DFT results

## tin(IV) sulfide [R-3m, no. 166], Lu substituting for Sn (site 1 of 2), on 1 of 12 sublattice sites
rVV10 results
remark: doubtful: the moment doesn't fit the electron count, so bands are partly filled on this k-mesh
net spin moment of the cell: 0.504 μB
largest spin moment on one atom: 0.052 μB

## PbN3Cl [P21/m], neutral N vacancy (site 3 of 3), 40-atom cell
DFT-LDA results
net spin moment of the cell: 1 μB
largest spin moment on one atom: 0.212 μB

## hexagonal germania, Rh substituting for Ge, 16.7% Rh doping
r2SCAN meta-GGA results
net spin moment of the cell: 1 μB
largest spin moment on one atom: 0.555 μB

## GaSe2, I substituting for Se (2-fold site) in a sheet, on 1 of 48 sublattice sites
vdW-DF results
net spin moment of the cell: 1 μB
largest spin moment on one atom: 0.287 μB

## Zn3GeTe2F6 [C2, no. 5], Bi substituting for Te, 12.5% Bi doping
r2SCAN+D3(BJ) results
net spin moment of the cell: 1 μB
largest spin moment on one atom: 0.274 μB

## tetragonal SiS2 [I-42d], Ir substituting for Si, 1 in 8
PBEsol+SOC results
net spin moment of the cell: 0.965 μB
largest spin moment on one atom: 0.392 μB
largest orbital moment on one atom, in size: 0.053 μB

## O1-nickel dioxide [P-3m1, no. 164], Br substituting for O, 8.33% Br doping
r2SCAN+D3(BJ) results
net spin moment of the cell: 1 μB
largest spin moment on one atom: 0.309 μB

## CuGaSiO4 [I2_12_12_1, no. 24], neutral F interstitial, 28-atom supercell
r2SCAN meta-GGA results
net spin moment of the cell: 1 μB
largest spin moment on one atom: 0.355 μB

## TlCuBiCl6 [C2, no. 5], neutral interstitial Cl, 27-atom supercell
DFT (PBEsol) results
net spin moment of the cell: 2 μB
largest spin moment on one atom: 0.476 μB

## WMoS3Se [Imm2, no. 44], Bi substituting for Mo (site 1 of 2), on 1 of 4 sublattice sites
PBE0 results
remark: doubtful
net spin moment of the cell: 0.500 μB
largest spin moment on one atom: 0.360 μB

## wurtzite-derived Zn2PN3, Ge substituting for P, on 1 of 6 sublattice sites
M11 results
remark: doubtful
net spin moment of the cell: 0.250 μB
largest spin moment on one atom: 0.031 μB

## KTl [P6_3/mmc, no. 194], Pb substituting for Tl (site 1 of 2), on 1 of 16 sublattice sites
r2SCAN+rVV10 results
remark: doubtful
net spin moment of the cell: 0.000 μB
largest spin moment on one atom: 0.114 μB

## B20 cobalt monosilicide, Au substituting for Si, on 1 of 16 sublattice sites
DFT (PBEsol) results
remark: doubtful
net spin moment of the cell: 1.039 μB

## RbAgO2 [Pmmm], N substituting for O, 1 in 16
TASK results
net spin moment of the cell: 0.999 μB
largest spin moment on one atom: 0.850 μB

## ZnHfN2 [I-42d], neutral Zn-on-Hf antisite, 32-atom cell
r2SCAN meta-GGA results
net spin moment of the cell: 2 μB
largest spin moment on one atom: 0.289 μB

## Cu4In3AlO8 [P-3m1, no. 164], neutral In-site vacancy (site 2 of 2), 48-atom supercell
TASK results
net spin moment of the cell: 3 μB
largest spin moment on one atom: 0.254 μB

## Li5CrCl8 [Cmmm, no. 65], neutral Cl-site vacancy (next to 5 Li), 28-atom supercell
DFT (PBEsol) results
net spin moment of the cell: 7 μB
largest spin moment on one atom: 3.057 μB

## stannite-type Cu2CdSiTe4, Bi substituting for Cd, on 1 of 4 sublattice sites
DFT (PBEsol) results
remark: doubtful
net spin moment of the cell: 0.331 μB
largest spin moment on one atom: 0.079 μB

## SbTe [P-3m1], Re substituting for Sb (site 2 of 3), 1 in 18
B3LYP results
remark: doubtful
net spin moment of the cell: 0.500 μB
largest spin moment on one atom: 0.232 μB

## In2AlN3 [R3, no. 146], neutral Al-site vacancy (site 1 of 2), 24-atom supercell
WC results
net spin moment of the cell: 3 μB
largest spin moment on one atom: 0.504 μB

## NbW2ReSe8 [Imm2, no. 44], neutral Re-on-Se antisite defect (site 1 of 4), 24-atom supercell
rVV10 results
remark: doubtful
net spin moment of the cell: 0.215 μB
largest spin moment on one atom: 0.106 μB

## strontium dithionate, Cl substituting for S in a sheet, 7.14% Cl doping
DFT (PBEsol) results
net spin moment of the cell: 1 μB
largest spin moment on one atom: 0.132 μB

## MgIn2SnO6 [R3], neutral Mg-on-In antisite (site 2 of 2), 40-atom cell
DFT (PBEsol) results
remark: doubtful: the moment doesn't fit the electron count, so bands are partly filled on this k-mesh
net spin moment of the cell: 0.758 μB
largest spin moment on one atom: 0.056 μB

## Hf2TiCrN4 [I-4m2, no. 119], neutral Cr-site vacancy, 32-atom supercell
HSE06 hybrid DFT results
remark: doubtful
net spin moment of the cell: 9.54 μB

## Cd2SeTe [Pmm2], Bi substituting for Se (site 2 of 3), 1 in 6
HSE06 hybrid DFT results
remark: doubtful
net spin moment of the cell: 0.000 μB
largest spin moment on one atom: 0.000 μB

## anti-B-sesquioxide-type magnesium nitride, neutral Mg-site vacancy (site 4 of 5), 45-atom supercell
r2SCAN+D3(BJ) results
net spin moment of the cell: 2 μB
largest spin moment on one atom: 0.357 μB

## ScSbO4 [I41md], neutral Sb vacancy, 24-atom cell
vdW-DF-cx results
net spin moment of the cell: 5 μB
largest spin moment on one atom: 0.858 μB

## Rb2ZrClBr5 [I4mm, no. 107], neutral Cl-site vacancy, 36-atom supercell
r2SCAN+D3(BJ) results
net spin moment of the cell: 1 μB
largest spin moment on one atom: 0.384 μB

## lanthanum diselenide [C2/m, no. 12], As substituting for Se (next to 4 La and 1 Se), on 1 of 16 sublattice sites
PBEsol+D3(BJ) results
remark: doubtful: the moment doesn't fit the electron count, so bands are partly filled on this k-mesh
net spin moment of the cell: 0.852 μB
largest spin moment on one atom: 0.353 μB

## calciotantite (CaTa4O11), Hf substituting for Ta (site 2 of 2), on 1 of 8 sublattice sites
DFT-LDA results
net spin moment of the cell: 1 μB
largest spin moment on one atom: 0.376 μB

## K2NiF4-type C2S, Ni substituting for Ca, 10% Ni doping
r2SCAN+rVV10 results
net spin moment of the cell: 2 μB
largest spin moment on one atom: 1.676 μB

## CdSnGe2O7 [Imma], Ag substituting for Cd, 1 in 4
DFT (PBEsol) results
net spin moment of the cell: 1 μB
largest spin moment on one atom: 0.412 μB